{"compound": "Fr2Ga3", "space_group": "Fmmm", "system": "Zn substituting for Ga (5-fold site), 1 in 18", "method": "DFT (PBEsol)", "calculated E_LUMO − E_HOMO [eV]": 0.000}
{"compound": "WMo3S4Te4", "space_group": "P-6m2", "method": "vdW-DF3-opt1", "calculated E_LUMO − E_HOMO [eV]": 0.000}
{"compound": "hexagonal delafossite ScCuO2", "system": "substitutional vanadium on the Cu site, with 25% vanadium", "method": "HSE06 hybrid DFT", "remark": "doubtful: the moment doesn't fit the electron count, so bands are partly filled on this k-mesh", "calculated E_LUMO − E_HOMO [eV]": 0.000, "net magnetic moment of the simulation cell (spin only) [μ_B]": 2.112, "maximum site-projected spin moment [μ_B]": 1.912}
{"compound": "ZrTi3Te8", "system": "neutral antisite Zr on the Ti sublattice (ZrTi) in a sheet, cell size N_atoms = 36", "method": "HSE06 hybrid DFT", "calculated E_LUMO − E_HOMO [eV]": 0.043}
{"compound": "beta-PbO2", "space_group": "P42/mnm, tetragonal", "method": "sX-LDA", "calculated E_LUMO − E_HOMO [eV]": 0.000}
{"compound": "CaAuAs", "space_group": "P31m", "system": "neutral As vacancy (next to 3 Au and 6 Ca), 27-atom cell", "method": "HSE06 hybrid DFT", "calculated E_LUMO − E_HOMO [eV]": 0.000}
{"compound": "Bi2STeI2", "system": "neutral Bi vacancy (next to 3 I, 2 S and 1 Te) in a sheet, 36-atom cell", "method": "r2SCAN meta-GGA", "calculated E_LUMO − E_HOMO [eV]": 0.741}
{"compound": "GaB4As5", "space_group": "Cm, monoclinic", "system": "substitutional Zn on the Ga site (ZnGa), sublattice concentration 1/5", "method": "HSE06 hybrid DFT", "calculated E_LUMO − E_HOMO [eV]": 0.000}
{"compound": "In7GaPAs7", "space_group": "P1, triclinic", "system": "neutral As vacancy (VAs) (site 2 of 7), cell size N_atoms = 32", "method": "DFT (PBEsol)", "calculated E_LUMO − E_HOMO [eV]": 0.000}
{"compound": "BaAgAsTe3", "space_group": "P21/m, monoclinic", "system": "substitutional La on the Ba site (LaBa), sublattice concentration 1/4", "method": "rev-vdW-DF2", "calculated E_LUMO − E_HOMO [eV]": 0.000}
{"compound": "K2CdSn", "space_group": "Cmcm", "system": "neutral Cu interstitial, 32-atom cell", "method": "DFT-LDA", "calculated E_LUMO − E_HOMO [eV]": 0.000}
{"compound": "HfZrTiPdNi3As4", "space_group": "P1, triclinic", "system": "neutral native As interstitial (As_i), cell size N_atoms = 33", "method": "r2SCAN+rVV10", "calculated E_LUMO − E_HOMO [eV]": 0.000}
{"compound": "tetragonal SiS2", "system": "substitutional Fe on the Si site (FeSi), sublattice concentration 1/8", "method": "LDA+U", "calculated E_LUMO − E_HOMO [eV]": 0.000}
{"compound": "UCo", "space_group": "I213, cubic", "system": "substitutional Ni on the Co site (NiCo), sublattice concentration 1/16", "method": "BEEF-vdW", "calculated E_LUMO − E_HOMO [eV]": 0.000}
{"compound": "3R-CuAlO2", "system": "substitutional Ru on the Al site (RuAl), sublattice concentration 1/7", "method": "optB88-vdW", "calculated E_LUMO − E_HOMO [eV]": 0.103}
{"compound": "Hf5S8Se2", "space_group": "P3m1", "system": "Cl substituting for Se (site 1 of 2), 1 in 6", "method": "M08-HX", "calculated E_LUMO − E_HOMO [eV]": 0.000}
{"compound": "rocksalt AgCl", "space_group": "Fm-3m, cubic", "system": "substitutional Co on the Ag site (CoAg), sublattice concentration 1/16", "method": "HSE06 hybrid DFT", "calculated E_LUMO − E_HOMO [eV]": 0.421, "net magnetic moment of the simulation cell (spin only) [μ_B]": 2, "maximum site-projected spin moment [μ_B]": 1.905}
{"compound": "Na2Ba2UO2S4", "space_group": "P-1, triclinic", "system": "substitutional Cd on the Na site (CdNa), with 25% cadmium", "method": "HSE06 hybrid DFT", "calculated E_LUMO − E_HOMO [eV]": 1.920, "net magnetic moment of the simulation cell (spin only) [μ_B]": 1, "maximum site-projected spin moment [μ_B]": 1.081}
{"compound": "Na2SVO4F3", "space_group": "P-1, triclinic", "method": "CAM-B3LYP", "calculated E_LUMO − E_HOMO [eV]": 6.986, "maximum site-projected spin moment [μ_B]": 1.640}
{"compound": "stannite-type Cu2CdSnSe4", "system": "substitutional Au on the Cu site (AuCu), sublattice concentration 1/10", "method": "rVV10", "calculated E_LUMO − E_HOMO [eV]": 0.000}
{"compound": "Eu2SiS4", "space_group": "P21/m, monoclinic", "system": "neutral antisite Si on the S sublattice (SiS) (site 1 of 3), cell size N_atoms = 28", "method": "DFT (PBEsol)", "calculated E_LUMO − E_HOMO [eV]": 0.000}
{"compound": "In2GaAs2Sb", "space_group": "Pmm2", "system": "Sn substituting for As (site 3 of 4), 1 in 8", "method": "DFT (PBEsol)", "calculated E_LUMO − E_HOMO [eV]": 0.000}
{"compound": "MgHg3SeTe3", "space_group": "R3m, rhombohedral", "system": "substitutional As on the Te site (AsTe) (next to 1 Hg and 3 Mg), sublattice concentration 1/12", "method": "SOGGA", "calculated E_LUMO − E_HOMO [eV]": 0.000}
{"compound": "Ga5Al3As4Sb4", "space_group": "Cm, monoclinic", "system": "substitutional Hg on the Ga site (HgGa) (site 4 of 5), with 20% mercury", "method": "r2SCAN+SOC", "calculated E_LUMO − E_HOMO [eV]": 0.000}